Simulation summary

Compound & Space group & System & Method & Remark & Result \\
\hline
Ir3BSb & I4/mmm, No. 139 & - & r2SCAN+rVV10 & - & total magnetic moment per atom 0.0 Bohr magnetons per atom \\
Li6BeI8 & Fm-3m, No. 225 & (110) surface plane & DFT-r2SCAN & perhaps lowered by a distortion & E_surf 0.1 J m-2 \\
YPdRuO5 & Pbam & - & DFT-HSE06 & - & computed smallest direct gap 0.61 eV; density ρ 6.54 g/cm³ \\
Ag4PtSe3 & R-3 & - & r2SCAN+rVV10 & - & E_f -0.2 eV atom⁻¹ \\
Ca2Mg7Al3P9 & P6_3, No. 173 & - & DFT-r2SCAN & - & modulus of rigidity 34 GPa; modulus of elasticity in tension 85 GPa \\
NpPd2Sb & Fm-3m, No. 225 & - & r2SCAN+rVV10 & - & volume per atom 20 Å³ per atom \\
Al2IrO6 & P-31c & (10-13) surface & DFT-r2SCAN & - & E_surf 1.2 J m-2 \\
BaMgS2 & Pnma, No. 62 & (101) surface plane & r2SCAN+rVV10 & - & E_surf 0.7 J m-2 \\
MnRu2 & Cmcm & double counting: fixed, bands: pbesol, kelvin: 600 & PBEsol+DMFT at 600 K with a fixed double counting, paramagnetic & - & computed paramagnetic-phase band gap from dynamical mean-field theory 0.0 eV; m*/m_band (DMFT) 1.43; γ per formula unit (DMFT) 9.4 mJ/(mol K²); maximum persistent local magnetic moment along one axis in the paramagnetic state (DMFT) 0.63 μ_B; max. local √⟨m_z²⟩ (DMFT) 2.22 μ_B \\
GaRuO3 & P2/c, No. 13 & - & DFT-r2SCAN & - & computed E_gap 0.3 eV \\
SrZnNiO3 & Pmmn, No. 59 & - & r2SCAN+U & - & volume per atom 12 Å³ per atom \\
Zn2Al2PN5 & P21 & - & r2SCAN+rVV10 & - & E_f -1.1 eV atom⁻¹ \\
Bi3RhZrIr3O14 & R-3m, No. 166 & (10-11) surface plane & DFT-r2SCAN & - & E_surf 1.1 J m-2 \\
anti-CdCl2-type cesium monoxide & - & (0001) surface plane & DFT-r2SCAN & - & E_surf 0.0 J m-2 \\
MgCdZnO3 & Cc, No. 9 & - & DFT-r2SCAN & - & total magnetic moment per atom 0.0 Bohr magnetons per atom \\
Mg3VN2Se2 & Cmcm, No. 63 & - & r2SCAN+rVV10 & - & E_f -1.3 eV atom⁻¹ \\
NbAsS5 & C2/m, No. 12 & - & r2SCAN+rVV10 & - & total magnetic moment per atom 0.0 Bohr magnetons per atom \\
Sr2Gd2O5 & Cmcm, No. 63 & - & DFT-r2SCAN & - & E_f -3.4 eV atom⁻¹ \\
Ti6MnGe & C2/m & - & DFT-r2SCAN & - & maximum atomic magnetic moment μ_max 0.49 μ_B; μ0M 0.00 T; modulus of the electron spin polarization P(EF) 0.00 %; lowest energy among non-FM spin configurations, referenced to FM -9 meV per magnetic atom \\
LuAl3C3 & R-3, No. 148 & - & DFT-HSE06 & - & computed E_gap 1.5 eV \\
Sr18Ni6O29 & Pmmm, No. 47 & - & DFT-r2SCAN & - & E_f -2.4 eV atom⁻¹ \\
Bi2ZrSnS6 & P21/m & - & r2SCAN+rVV10 & - & computed smallest direct gap 1.03 eV \\
MnPdGe2 & Cmc2_1, No. 36 & - & DFT-r2SCAN & - & density ρ 7.36 g/cm³; energy above the lowest-energy combination of other phases 49 meV atom⁻¹; cohesive energy 4.03 eV atom⁻¹; D(EF) 0.34 per eV per atom \\
MgBeH4 & Pnma & - & DFT-r2SCAN & - & modulus of rigidity 28 GPa; modulus of elasticity in tension 67 GPa \\
CuIrO3 & Fd-3m, No. 227 & - & DFT-r2SCAN & - & E_f -0.6 eV atom⁻¹ \\
AgAlTi2O6 & C2/m, No. 12 & - & DFT-r2SCAN & - & computed smallest direct gap 1.92 eV \\
In3O5 & P-1, No. 2 & - & DFT-r2SCAN & - & E_f -1.6 eV atom⁻¹ \\
TiRu3O6 & P-1 & - & r2SCAN+U & - & volume per atom 11 Å³ per atom \\
NiCoTe3 & C2/m, No. 12 & - & r2SCAN+rVV10 & - & E_f -0.2 eV atom⁻¹ \\
ordered In0.8Al0.2N & P2_1, No. 4 & - & DFT-r2SCAN & - & volume per atom 14 Å³ per atom \\
In3AsS6 & P1, No. 1 & - & r2SCAN+rVV10 & - & total magnetic moment per atom 0.0 Bohr magnetons per atom \\
FeAuSi2 & R-3m, No. 166 & - & DFT-r2SCAN & the magnetic order is undecided & maximum atomic magnetic moment μ_max 1.72 μ_B; μ0M 0.00 T; modulus of the electron spin polarization P(EF) 0.00 %; lowest energy among non-FM spin configurations, referenced to FM 0.0 meV per magnetic atom \\